Computed values

Compound  Space group  System  Theory  Remark  Result  lab value
CrAsSe  P2_13, #198  neutral point defect H_i, 24-atom cell  r²SCAN  doubtful: the result may have an error that comes from the set-up or the analysis  largest spin moment on one atom 3.073 μB  -
SmOF  Pnma  (010) surface, 3.7 Å film  PBEsol  -  electron affinity 5.03 eV  -
Ta4GaB (1 1 0)  P4/mcc, #124  8.5 Å film  PBEsol  -  work function 4.13 eV  -
Pt2Ni3  I4/mmm, #139  -  PBEsol  -  volume 12.4 Å³/atom  -
Ag3Sn  I4/mmm, #139  -  PET-MAD-S 1.6 (machine-learned potential)  -  formation energy 0.04 eV/atom  Ag3Sn (ε, Pmmn): formation enthalpy -16.7 kJ/mol (298 K, nominal composition Ag0.744Sn0.256, tin solution calorimetry)
Pd4Cu3Sn2  C2/m, #12  -  PBEsol  -  bulk modulus 164 GPa  -
CuInGeO4  Cc  Ga substituting for Ge, 1 in 4  PBEsol  -  substitution energy -0.23 eV  -
WHfSiGe3  C2, #5  -  PBEsol  -  volume 15.7 Å³/atom  -
Ra2MgMoO6  Fm-3m, #225  neutral point defect Mo_i, 30-atom cell  HSE06  -  calculated widest gap near the Fermi level 1.667 eV; calculated gap between filled and empty levels 0.036 eV  -
CaZn2GaAl (1 0 0)  I-4m2, #119  10.1 Å film  HSE06  -  calculated band gap 0.00 eV  -
TiMoSn (1 1 0)  I4/mmm, #139  4.4 Å film  r²SCAN  -  density of states within about 0.2 eV of the Fermi level 1.000 states/eV per atom  -
Sr2PdNiAs4  Pm, #6  point defect Cu_Pd, 1 in 4  r²SCAN  -  lattice constant a 4.500 Å; lattice constant b 4.475 Å; lattice constant c 8.624 Å; mean distance from the doped site to its 5 nearest neighbours 2.485 Å; change in volume per atom -0.618 %  -